First-principles data

Calculations on monoclinic SnSi3 (space group Cm) with HSE06 yield a formation energy of 0.11 eV/atom. With optB86b-vdW, we obtain for Ag4RhNi (space group I422) a formation energy of 0.30 eV/atom.